La₂Ru₃PtGe₄ in P4̄m2; DFT-r2SCAN; absorptive part ε_2 of the interband dielectric function averaged from 800 to 2500 nm 24
BiTi₄S₈ in C2; DFT-r2SCAN; elastic stiffness C46 -5.2 GPa